Simulation summary

[a mean-field microkinetic model on r²SCAN+rVV10//rev-vdW-DF2 (worse than guessing on published processes)] thermal ALD of Ru on Ru(0001) from Ru(PhEt)(chd), then chd, doses: 10 Pa for 2 s then 100 Pa for 10 s, with 5 s purges, PhEt: ethylbenzene, chd: 1,3-cyclohexadiene (remark: this model missed its lab check; the model has no sink for the precursor's carbon, so any that stays limits growth; no growth of Ru, with solid C favoured; that may be false, as this functional puts deposition too far uphill): net Ru growth per cycle (200 °C) = 0.00 atoms/nm², net Ru growth per cycle (300 °C) = 0.00 atoms/nm², net Ru growth per cycle (400 °C) = 0.00 atoms/nm²
[r²SCAN+rVV10] ZrO2:Ca (Pca2₁, 3.12% cation-site substitution, 1.56% of O sites vacant for charge balance), (111) thin film, in-plane biaxial strain +1%, one Zr31CaO63 quasirandom supercell, homogeneous ferroelectric switching along the Pbcm path in which O²⁻ penetrates the cation planes: mean travel of the anions relative to the cations = 0.728 Å, effective charge of an anion over its travel = -2.01 e